DFT results

Task: estimate the vdW-DF2 result for a neutral Fe vacancy in BaFeSi3 (I4mm) (25-atom cell).
Answer: D(E) averaged from about 0.4 eV below to about 0.4 eV above EF 0.573 states/eV per atom

Task: estimate the HSE03 result for Co₇Al₁₁Ge (P-1, #2) (long dopant–dopant distance).
Answer: D(E) averaged from about 0.4 eV below to about 0.4 eV above EF 0.234 states/eV per atom

Task: estimate the MS1 result for Zr incorporated on the Pt sublattice (ZrPt) in L12 CrPt₃ (site fraction 1/24).
Answer: D(E) averaged from about 0.4 eV below to about 0.4 eV above EF 0.850 states/eV per atom, degree of spin polarisation around EF 54.03 % and maximum site-projected spin moment 3.065 μ_B

Task: estimate the MGGAC result for C incorporated on the N sublattice (CN) (site 1 of 2) in Ti₄GeN₃ (P6₃/mmc, #194) (dopant: C, 16.7%).
Answer: D(E) averaged from about 0.4 eV below to about 0.4 eV above EF 0.405 states/eV per atom

Q: What does r²SCAN give for Zn incorporated on the Al sublattice (ZnAl) in Sr₃TiAl₂O₉ (P-3m1, #164) (site fraction 1/6)?
A: The D(E) averaged from about 0.4 eV below to about 0.4 eV above EF is 0.596 states/eV per atom.

Task: estimate the vdW-DF-C09 result for Ca2Cu4Zn3Al (P-4m2).
Answer: D(E) averaged from about 0.4 eV below to about 0.4 eV above EF 0.435 states/eV per atom

Q: What does optB88-vdW give for Mo incorporated on the Zr sublattice (MoZr) in 1T-ZrTe₂ (site fraction 1/9)?
A: The D(E) averaged from about 0.4 eV below to about 0.4 eV above EF is 0.381 states/eV per atom, the degree of spin polarisation around EF is 11.03 %, the total spin magnetic moment of the cell is 2.208 μ_B and the maximum site-projected spin moment is 1.753 μ_B.

Task: estimate the r²SCAN result for PtNi₂B (Cmcm, #63).
Answer: D(E) averaged from about 0.4 eV below to about 0.4 eV above EF 0.658 states/eV per atom, shear modulus (VRH average) 66.49 GPa, polycrystalline Young's modulus (Hill) 182.9 GPa, Hill-averaged Poisson ratio 0.375, polycrystalline P-wave velocity 5.090 km s⁻¹ and transverse wave speed cT in a polycrystalline solid 2.274 km s⁻¹

Task: estimate the r²SCAN result for a neutral vacancy on the Al sublattice (VAl) (site 1 of 6) in Ru₄IrNiAl₆ (P4mm, #99) (48 atoms/cell).
Answer: D(E) averaged from about 0.4 eV below to about 0.4 eV above EF 0.577 states/eV per atom

Q: What does PBEsol give for Zn incorporated on the Al sublattice (ZnAl) in Pt₃Al (P4/mbm, #127) (dopant: Zn, 25%)?
A: The D(E) averaged from about 0.4 eV below to about 0.4 eV above EF is 0.616 states/eV per atom.

Q: What does HSE12s give for As incorporated on the N sublattice (AsN) in cubic antiperovskite PdCu₃N (site fraction 1/7) (remark: doubtful: the k-points may have missed a band edge, or a crossing of bands)?
A: The D(E) averaged from about 0.4 eV below to about 0.4 eV above EF is 0.055 states/eV per atom.

Task: estimate the PBEsol result for a neutral vacancy on the Rh sublattice (VRh) in Ti₄RhPd (P4/mmm, #123) (54 atoms/cell).
Answer: D(E) averaged from about 0.4 eV below to about 0.4 eV above EF 0.741 states/eV per atom

Task: estimate the PBEsol result for Hf₃TaRu₂ (P4/mmm, #123).
Answer: D(E) averaged from about 0.4 eV below to about 0.4 eV above EF 0.638 states/eV per atom

Q: What does MS-B86bl give for Cd incorporated on the Mg sublattice (CdMg) (14-fold site) in Mg₄Sc₅Al (P4/mmm, #123) (site fraction 1/16)?
A: The D(E) averaged from about 0.4 eV below to about 0.4 eV above EF is 0.862 states/eV per atom.

Task: estimate the r²SCAN result for a neutral Pd-on-Pt antisite in CrRhPtPd (Pm) (32-atom cell).
Answer: D(E) averaged from about 0.4 eV below to about 0.4 eV above EF 0.821 states/eV per atom, total spin magnetic moment of the cell 0.000 μ_B and maximum site-projected spin moment 2.817 μ_B

Q: What does v2-sregTM give for Mn incorporated on the Ni sublattice (MnNi) in YRh₂NiB (P2/m, #10) (site fraction 1/6)?
A: The D(E) averaged from about 0.4 eV below to about 0.4 eV above EF is 0.346 states/eV per atom, the degree of spin polarisation around EF is -5.41 %, the total spin magnetic moment of the cell is 2.11 μ_B and the maximum site-projected spin moment is 1.421 μ_B.

Q: What does r²SCAN give for Nb substituting for Zr in Zr2V3W (R-3m) (12.5% Nb)?
A: The D(E) averaged from about 0.4 eV below to about 0.4 eV above EF is 1.321 states/eV per atom.

Q: What does optB88-vdW give for Br incorporated on the Te sublattice (BrTe) in Pt₂Bi₃Te (P-3, #147) (site fraction 1/6)?
A: The D(E) averaged from about 0.4 eV below to about 0.4 eV above EF is 0.465 states/eV per atom.

Q: What does r2SCAN+rVV10 give for Sc₃NiAu₂ (P4/mmm, #123)?
A: The D(E) averaged from about 0.4 eV below to about 0.4 eV above EF is 0.694 states/eV per atom.

Q: What does LDA give for Nb₈RhCo₂Sb₄ (I-42m, #121)?
A: The D(E) averaged from about 0.4 eV below to about 0.4 eV above EF is 0.805 states/eV per atom.

Q: What does r2SCAN+rVV10 give for a neutral Cr vacancy (next to 8 Cr) in WCr3 (P4/mmm) (32-atom cell) (remark: doubtful)?
A: The D(E) averaged from about 0.4 eV below to about 0.4 eV above EF is 0.393 states/eV per atom, the degree of spin polarisation around EF is -36.88 %, the total spin magnetic moment of the cell is 4.994 μ_B and the maximum site-projected spin moment is 2.694 μ_B.

Q: What does mTASK give for Th₃Pt₄ (R-3, #148)?
A: The D(E) averaged from about 0.4 eV below to about 0.4 eV above EF is 0.549 states/eV per atom.

Q: What does rev-vdW-DF2 give for BaIn₆Ga₂ (P4/mmm, #123) (remark: doubtful)?
A: The D(E) averaged from about 0.4 eV below to about 0.4 eV above EF is 0.460 states/eV per atom.

Task: estimate the SOGGA result for Ca3ZrTa3N8 (R-3m).
Answer: D(E) averaged from about 0.4 eV below to about 0.4 eV above EF 0.147 states/eV per atom